First-principles data

According to PBEsol, tetragonal Pd2Rb3CsH8 (P-4) (1 GPa) has an electron band mass of 1.04 mₑ.